DFT results

We ran r²SCAN on an O atom (bonded to 3 Ga; 3.19 Å from the defect) at interstitial H (charge +1; as a hydroxyl; nearest metals Ga at 2.3 Å, Ga at 2.5 Å, Ga at 2.6 Å, Ga at 2.7 Å and Ga at 2.9 Å) in In-Ga-O in the amorphous phase (In:Ga at. ratio 1:5) (remark: not checked against measurements; a learned potential made the glass; without the cell's charged background, about 0.2 eV higher per unit of positive charge; with the core hole its sign may differ) and found that its O 1s binding energy shift in the initial-state approximation, relative to the O mean in the pristine film is -0.12 eV and its initial-state O 1s core-level shift (CLS) from the same atom's binding energy in the pristine structure is 0.12 eV.
We ran r²SCAN on an O atom (bonded to 2 In and 1 Ga; 3.29 Å from the defect) at an O vacancy (charge 0; the missing O was bonded to 3 In; nearest metals In at 1.7 Å, In at 2.0 Å, In at 2.2 Å, In at 3.2 Å and In at 3.3 Å) in In-Ga-O in the amorphous phase (In:Ga at. ratio 2:1) (remark: such values missed their lab check; a learned potential made the glass) and found that its ¹⁷O quadrupolar coupling constant C_Q is 5.33 MHz and its EFG asymmetry parameter η is 0.40.
We ran r²SCAN with a full core hole on an O atom (neighbours Ga at 1.83 Å (which has 4 O), Ga at 1.86 Å (4 O), In at 2.14 Å (6 O)) in amorphous phase of In-Ga-Zn-O with 1:2:1 cation stoichiometry (quenched sample no. 6, free of defects, convolved with a 1 eV broadening function, energies calibrated on the observed peak of ZnO) (remark: such values missed their lab check; a learned potential made the glass) and found that its photon energy at which the O K-edge absorption cross section first reaches 0.25 Mb is 532.34 eV, its centre of gravity of the oxygen K-edge X-ray absorption spectrum over 528–548 eV is 538.80 eV, its oxygen K-edge absorption peak energy (1st of 3 peaks) is 533.9 eV, its energy of the 2nd of 3 maxima in the oxygen K-edge X-ray absorption spectrum is 536.0 eV and its position of the 3rd of 3 oxygen K-edge X-ray absorption peaks is 538.4 eV.
We ran HSE on the hafnium-oxygen pair (Hf_Al–O_N) in wurtzite aluminum nitride (P6₃mc) (charge +1, spin 1/2, about C1 symmetry, nucleus: N with 4 Al at 1.88 to 1.89 Å, 3.55 Å from the atom with the most spin) and found that its smallest-magnitude principal value of the ¹⁴N hyperfine tensor is 26.3 MHz, its intermediate-magnitude principal value of the ¹⁴N hyperfine tensor is 26.5 MHz, its largest-magnitude principal component of the nitrogen-14 hyperfine interaction is 33.7 MHz and its core contribution to A_iso(¹⁴N) is -1.84 MHz.
We ran rev-vdW-DF2//r²SCAN+rVV10 on the etch step (*Ge)(*GeH)Ge(OH)2 + H2O(g) + NH3(g) → (*Ge)Ge(OH)3 + *GeH2 + NH3(g) (H2O breaking the Ge-Ge chain bond, with NH3 as the proton's relay; once the site has reacted with 1 H2O) on Ge(110) with a single hydrogen atom chemisorbed on each first-layer germanium atom (A_cell = 1.36 nm²) (remark: not checked against measurements) and found that its co-adsorption energy of the two reactant molecules (negative if bound) is -0.96 eV, its E(separated products) − E(separated reactants) is 0.53 eV, its ΔE_rxn from isolated reactants to adsorbed products (before desorption) is 0.34 eV and its desorption energy E_des of the volatile product is 0.19 eV.
We ran r²SCAN ΔSCF on r²SCAN+rVV10 geometries on a C atom (in C12H33N4Zr; bonded to 3 H and C; C-C 1.53 Å; one of 3 alike) of reacted Zr(NEtMe)4 (turned into C12H33N4Zr (with H from the slab, on O)) on β-Si₃N₄ (0001) with surface densities of 6.0 nm⁻² for OH and 6.0 nm⁻² for NH (areal coverage of 0.67 per square nanometer) (remark: its lab check passed, but had no case like this; the surface is metastable, as it has a lower form; other products may be lower) and found that its EB(C 1s) (adsorbate-free surface E_vac = 0, calibrated to one experimental line) is 290.02 eV.
When interstitial O near the interface of amorphous HfO2 on amorphous InGaZn4O7 (5.1 Å into the amorphous InGaZn4O7 from interface 2, bonded to 2 Ga + 2 Zn at charge 0, bonded to 2 Ga + 2 Zn at charge -2) is calculated with HISS (remark: one site in one model; the defect moves or rebonds away from this site; the same calculation in HSE06 missed its lab check), the (0/-2) charge transition level above the a-InGaZn₄O₇ VBM is 2.28 eV.
We ran ωB97M-V/SMD//B3LYP-D4 on the wet-etch scission of the Si-N bond in the silicon-rich nitride cluster Si(SiH₃)₂(NH₂)-NHSiH₃ by H₃PO₄ (1 M etchant, 3 more waters treated explicitly, associative channel) (remark: this method missed its lab check; rough, as its top isn't a saddle; ωB97M-V's Si-N barriers are far below those from measured etch rates) and found that its activation free energy at 25 °C (largest rise from the reactants or any earlier minimum) is 19.1 kJ/mol, its decadic logarithm of the Eyring–Polanyi rate per bond in s⁻¹ at 25 °C with etchant at 1 mol dm⁻³ is 9.5 and its per-bond log_10(k_TST/L mol⁻¹ s⁻¹) at 25 °C in the dilute limit is 9.5.
When the transition state of the gas-phase oxidative addition MoBr4 + H2O → MoH(OH)Br4 (singlet path) is calculated with ωB97X-D3(BJ), the imag. freq. (abs. value) is 1210 cm⁻¹ and the Σq_Hirshfeld (atoms of reactant 1) is 0.06 e.
We ran LAK on r²SCAN geometries on an In atom (bonded to 5 O; 3.36 Å from the defect) at an O vacancy holding one H (charge +1; as H on metal; the missing O was bonded to 4 In; nearest metals In at 2.3 Å, In at 2.4 Å, In at 2.5 Å, In at 2.6 Å and In at 3.5 Å) in amorphous In2O3 (remark: such values missed their lab check, which had only other elements; a learned potential made the glass) and found that its ¹¹⁵In NQCC (C_Q) is -265 MHz.
When the reaction Si-O + H2 → Si-H + H-O of one molecule with one Si-O bond in amorphous MgSiO3 (at one 1.73 Å bond picked as typical, with the attacked Si bonded to 4 O, and the leaving O to 2 Si and 1 Mg at angles of 94° and 158° to the bond) is calculated with transition-state theory on r²SCAN+rVV10 (remark: not checked against measurements; a learned potential made the glass; other bonds change too; rough, as the saddle's unstable mode wasn't resolved; a higher saddle may lie on the way; no tunnelling or back reaction), the lg A at 25 °C (prefactor A in s⁻¹, incl. ZPVE contribution) is 13.8, the lg A at 400 °C (prefactor A in s⁻¹, incl. ZPVE contribution) is 13.5 and the lg A at 900 °C (prefactor A in s⁻¹, incl. ZPVE contribution) is 13.3.
When the reactant-side complex in the gas-phase protolytic ligand exchange Ti(CH₃)Cl₃ + (CH₃)₃CNH₂ → Ti((CH₃)₃CNH)(CH₃)Cl₂ + HCl (singlet state) is calculated with PW6B95-D3(BJ)//ωB97X-D3(BJ) (remark: not checked against measurements), the relative enthalpy ΔH at 298 K (isolated reactants taken as zero) is -70.5 kJ/mol.
When the reaction Sc(CH3C(O)CHC(CH2)O)* → Sc* + CH3C(O)CHC(CH2)O* on Sc/Si-terminated ScSi(010) (axes c < a < b) is calculated with RPBE//rev-vdW-DF2 (remark: this method puts whole depositions too far uphill), the reaction energy with each species adsorbed separately is 1.14 eV.
We ran r²SCAN molecular dynamics on the Ga PKA in hexagonal gallium nitride (GaN) (P6₃mc) (wurtzite, coordinated by 4 N, 192-atom supercell at 0 K, recoil direction about 3° from [112̄0] and 33° from the direction to a bonded neighbor, impact parameter 0.2 Å with the Ga atom 3.2 Å ahead) (remark: not checked against measurements; the pseudopotentials are a few % off in the closest collision) and found that its displacement threshold energy Ed for creating a stable defect of any kind is 70.8 eV and its displacement threshold energy Ed for creating a Frenkel pair of any atom is 70.8 eV.
When aqueous-phase Si–F scission of Si(OH)₃-F by the OH⁻ ion (1 M etchant, 2 more waters treated explicitly, associative channel) is calculated with ωB97M-V/C-PCM//B3LYP-D4 (remark: this method missed its lab check; the change with temperature is unreliable), the decadic logarithm of the Eyring–Polanyi rate per bond in s⁻¹ at 80 °C with etchant at 1 mol dm⁻³ is 6.1.
When an O atom (bonded to 1 In, 2 Ga and 1 Zn; 3.58 Å from the defect) at interstitial H (charge +1; as a hydroxyl; nearest metals Ga at 2.5 Å, Ga at 2.5 Å, Ga at 3.3 Å, Zn at 3.4 Å and Ga at 3.5 Å) in amorphous phase of In-Ga-Zn-O with 1:3:2 cation stoichiometry is calculated with LAK on r²SCAN geometries (remark: such values missed their lab check; a learned potential made the glass), the ¹⁷O quadrupolar coupling constant C_Q is 2.97 MHz.